Simulation summary

ωB97M-V//ωB97X-D3(BJ) gives the gas-phase dissociative ionization e⁻ + Sn(CH2Ph)Cl3 → Sn(CH2Ph)Cl2 + Cl⁺ + 2 e⁻ (remark: not checked against measurements) a thermochemical threshold energy at 0 K of 16.67 eV.
r²SCAN+rVV10//rev-vdW-DF2 predicts that CH2CO* on Ni(111) (remark: the same calculation in rev-vdW-DF2 missed its lab check on binding energies) has a harmonic free energy of adsorption at 10 Pa (200 °C) of -0.35 eV, a harmonic free energy of adsorption at 10 Pa (300 °C) of -0.08 eV and a harmonic free energy of adsorption at 10 Pa (400 °C) of 0.18 eV.
r²SCAN+rVV10 predicts that Zr(NMe2)4 adsorbed on bare RuAl(110) (coverage 1.00 per nm², intact) has a shortest bond from adsorbate Zr to surface Al of 3.12 Å, a shortest bond from adsorbate N to surface Ru of 2.21 Å, a shortest bond from adsorbate H to surface Ru of 2.02 Å, a largest change in Zr-N bond length on adsorption of 0.130 Å, a largest change in C-H bond length on adsorption of 0.038 Å and a largest change in C-N bond length on adsorption of 0.024 Å.
RPBE//rev-vdW-DF2 gives decomposition of adsorbed CHC to adsorbed CH and adsorbed atomic carbon on Si-terminated NbSi2(10-12) an activation barrier from the adsorbed reactant of 1.25 eV.
RPBE gives C interstitial at the asymmetric Σ17 (1 -5 5)/(-7 -1 1) grain boundary in bcc Mo (misorientation 61.9°) (ML-potential energy ranking 27 of 64 (1 = lowest energy), solute loading 0.71 atoms per nm²) (remark: not checked against measurements) a segregation energy from its most stable site in bulk Mo (negative if bound) of -0.81 eV.
hybrid DFT (HSE06) predicts that a N_i center in bixbyite In2O3 in Ia-3 (charge +1, spin 1, about C1 symmetry, nucleus: N with 1 O at 1.25 Å and 3 In at 2.25 to 2.42 Å, part of the defect and with the most spin) has a principal ¹⁴N hyperfine value (smallest in size) of -15.1 MHz, a principal ¹⁴N hyperfine value (middle in size) of 31.8 MHz, a principal ¹⁴N hyperfine value (largest in size) of 35.5 MHz and a core-polarization part of the isotropic ¹⁴N hyperfine coupling of -31.1 MHz.
r²SCAN-D4//ωB97X-D3(BJ) predicts that the gas-phase ion-pair formation e⁻ + PdCp → Pd⁺ + Cp⁻ + e⁻ (remark: not checked against measurements; a structure keeps a stray imaginary mode) has a thermochemical threshold energy at 0 K of 8.76 eV.
HSE06+D3(BJ)//r²SCAN+rVV10 gives a single Ge adatom on Si(111), with one H on each top Si atom (remark: not checked against measurements; it has partly or wholly broken a bond of the surface) an adsorption energy from the free atom (negative if bound) of -2.101 eV.